First-principles data

Boltzmann equation in r²SCAN predicts that K2AuAl3Te6 (C2/c) has a proportion of the phonon thermal conductivity due to interband tunnelling at room temperature in r2SCAN of 43 %, a r2SCAN Boltzmann-transport lattice thermal conductivity anisotropy (highest/lowest direction) at room temperature of 2.00, a worst-direction phonon thermal conductivity k_ph at room temperature (Boltzmann transport, r2SCAN) of 0.23 W/m·K, a mean phonon Γ/ω (r2SCAN, 300 K) of 5.2 % and a direction-averaged lattice contribution to the thermal conductivity at room temperature from Boltzmann transport theory at the r2SCAN level of 0.38 W/m·K.